gaseous InH3, name: indium trihydride; binary-encounter-Bethe (BEB) theory on Hartree-Fock orbitals with an ωB97M-V threshold (remark: not checked against measurements); 12 eV total electron ionisation (EI) cross-section 0.401 Å²; 15 eV total electron ionisation (EI) cross-section 1.28 Å²; 20 eV total electron ionisation (EI) cross-section 2.65 Å²; 30 eV total electron ionisation (EI) cross-section 4.19 Å²; 50 eV total electron ionisation (EI) cross-section 5.39 Å²; 70 eV total electron ionisation (EI) cross-section 5.56 Å²
a-InGaZnO4 model prepared by cooling at 3 K/ps, Zn atom (bonded to 4 O; 3.22 Å from the defect) at an O vacancy (charge 0; the missing O was bonded to 2 In and 1 Ga; nearest metals Ga at 1.5 Å, In at 1.8 Å, In at 2.4 Å, Zn at 3.2 Å and Zn at 3.2 Å); HSE06 on r2SCAN geometries (remark: such values missed their lab check; a learned potential made the glass); ⁶⁷Zn NMR quadrupolar coupling parameter C_Q 15.6 MHz